r2SCAN+SOC run on high-temperature clinoenstatite (magnesium metasilicate), holes finished: peak relaxation-time-normalized power factor at 300 K = 7.1 ×10¹⁰ W/(m K² s), peak relaxation-time-normalized power factor at 600 K = 10 ×10¹⁰ W/(m K² s), peak relaxation-time-normalized power factor at 900 K = 11 ×10¹⁰ W/(m K² s)
hybrid DFT (HSE06) run on TbBa₂SbO₆ (Fm-3m), holes finished: peak relaxation-time-normalized power factor at 300 K = 34 ×10¹⁰ W/(m K² s), peak relaxation-time-normalized power factor at 600 K = 59 ×10¹⁰ W/(m K² s), peak relaxation-time-normalized power factor at 900 K = 69 ×10¹⁰ W/(m K² s)
HSE06+SOC run on ordered Ba₁.₅Sr₀.₅SnO₃ (P-3m1), holes finished: peak relaxation-time-normalized power factor at 300 K = 3.8 ×10¹⁰ W/(m K² s), peak relaxation-time-normalized power factor at 600 K = 9.6 ×10¹⁰ W/(m K² s), peak relaxation-time-normalized power factor at 900 K = 15 ×10¹⁰ W/(m K² s)
r2SCAN+SOC run on ordered Mg₀.₅Hg₀.₅Te (P-4m2), electrons finished: peak relaxation-time-normalized power factor at 300 K = 3.0 ×10¹⁰ W/(m K² s), peak relaxation-time-normalized power factor at 600 K = 11 ×10¹⁰ W/(m K² s), peak relaxation-time-normalized power factor at 900 K = 21 ×10¹⁰ W/(m K² s)